Simulation summary

Calculations on Cd1 Mg1 Se6 Zn4 [P3m1, trigonal] (uniaxial [1-100] strain of -1.5%) with GLLB-SC yield a harmonic mean of the directional hole effective masses of 0.454 m_0.

Calculations on Ca2 O6 Sc1 Ta1 [Fm-3m, cubic] with HSE (remark: doubtful) yield a harmonic mean of the directional hole effective masses of 1.230 m_0.

With EAM (force field), we obtain for Al1 Co3 Mo2 [Cmmm, orthorhombic] (pressure: 4 GPa) (remark: doubtful: it relaxed to a cell whose proportions differ from the given one's by over 8%) a volume of 13.2 A^3/atom.

Calculations on Co2 Pt1 Si3 Ti3 [Cm, monoclinic] with PET-OMat-S (machine-learned potential) yield a formation energy per atom of -0.49 eV atom⁻¹.